Calculated properties

Compound & Symmetry & System & Functional & Remark & Result \\
\hline
AuIn3As2Te2 & P-4m2 & +4.5% shear strain between [110] and [001] & GGA-PBEsol & - & ΔE vs. the undeformed cell 5.075 meV/atom; τ 1.174 GPa \\
In$_{2}$Al$_{3}$As$_{3}$Bi$_{2}$ & Imm2, No. 44 & in the unit cell of In$_{2}$Al$_{3}$As$_{3}$Sb$_{2}$ & r²SCAN & - & computed E$_{g}$ 0.2 eV \\
Au$_{3}$VS$_{3}$Se & R3m, No. 160 & - & HSE & - & computed E$_{g}$ 1.4 eV \\
Ag2WSe4 & I-42m & - & r2SCAN+rVV10 & - & lattice parameter a 5.991 angstrom; c-axis lattice parameter 10.38 angstrom; calculated density 6.379 g/cm3; mean nearest-neighbour (NN) spacing 2.439 angstrom \\
AgInS$_{2}$O$_{8}$ & C2/m, No. 12 & - & SevenNet-0 (machine-learned potential) & - & lowest optical-branch frequency at the BZ center (negative for an imaginary mode) 17.49 1/cm \\
Zn$_{2}$SnSiAs$_{4}$ & I-42m, No. 121 & at a pressure of 1 GPa & HSE & without LO-TO splitting & ω$_{max}$(Γ) 423 1/cm \\
Sr$_{4}$ZnTl & P4/mmm, No. 123 & - & r²SCAN & - & ΔE$_{f}$ -0.3 eV per atom \\
Hf$_{5}$Ga$_{2}$C$_{3}$ & R-3m, No. 166 & - & r²SCAN & - & average volume per atom 15 Å^3/atom \\
CdBeSSe & Pmn2$_{1}$, No. 31 & +1.6% equibiaxial strain in (001) & DD-r2SCANH & - & computed lowest direct band-gap energy E$_{dir}$ 3.491 eV \\
Sc2InAlN4 & C2/m & -2.4% uniaxial strain along [100], other dimensions held & PET-MAD-S 1.6 (machine-learned potential) & - & ΔE vs. the undeformed cell 8.687 meV/atom; uniaxial stress (tension positive) -10.77 GPa \\
CsRbMg$_{2}$As$_{2}$ & P4mm, No. 99 & - & GGA-PBEsol & - & computed lowest direct band-gap energy E$_{dir}$ 1.211 eV \\
BaPt$_{2}$Cd & R-3m, No. 166 & - & rMS-RPBEl & - & average volume per atom 26 Å^3/atom \\
La4RuZn & Cmmm & - & vdW-DF & - & ΔE$_{f}$ -0.1 eV per atom \\
Fe$_{3}$TiSi$_{2}$ & P-3m1, No. 164 & - & LDA & doubtful: it includes the strain energy of another functional's geometry & ΔE$_{mix}$ vs. Pm-3m FeSi and Pm-3m FeTi -179.0 meV/atom \\
K2ZnGeCl6 & R3 & -1.5% biaxial strain in the (10-10) plane & PET-OMAD-S (machine-learned potential) & without LO-TO splitting & ω$_{max}$(Γ) 342 1/cm \\
Ti4Co7Ni & P2/m & - & GGA-PBEsol & - & K$_{0}$ 228 GPa \\
RbIn$_{2}$TlSe$_{4}$ & P-6m2, No. 187 & under biaxial strain of +2% in the (10-10) plane, other dimensions fixed & DSH+SOC & - & computed lowest direct band-gap energy E$_{dir}$ 1.762 eV \\
K$_{2}$NaRhH$_{6}$ & P-3m1, No. 164 & - & GGA-PBEsol & - & ΔE$_{f}$ -0.4 eV per atom \\
Cs2Te & Fm-3m & - & MS0 & - & average volume per atom 61 Å^3/atom \\
LaRhH6 & R-3m & - & RPA@r2SCAN & doubtful: it includes the strain energy of another functional's geometry & ΔE$_{f}$ -0.4 eV per atom \\
ZnInF6 & R-3 & - & GGA-PBEsol & without LO-TO splitting & ω$_{max}$(Γ) 537 1/cm \\
Ca3NAs & P63/mmc & - & r2SCAN50 & - & computed lowest direct band-gap energy E$_{dir}$ 3.347 eV \\
MoNi$_{2}$ & P6/mmm, No. 191 & - & GGA-PBEsol & without LO-TO splitting & ω$_{max}$(Γ) 319 1/cm \\
InGa$_{4}$PBi$_{4}$ & R3m, No. 160 & in the unit cell of InGa$_{4}$PSb$_{4}$ & HSE & - & DOS near E$_{F}$ (about ±0.2 eV) 0.067 states/eV per atom \\